According to GGA-PBEsol, Pb$_2$SSe (space group Fd-3m) has a CBM effective mass of 0.13 mₑ. According to PBE+D3(BJ), SnGeS2Se2 (space group Pm) (+1.6% uniaxial strain along [001]) has a calculated smallest direct gap of 0.425 eV.